WMoO₆ (tungsten molybdenum oxide) (Pc) by PET-OMat-S (machine-learned potential) => bulk modulus K 65 GPa
In₂GaB₃N₃P₃ (P31m) by GGA-PBE => bulk modulus K 134 GPa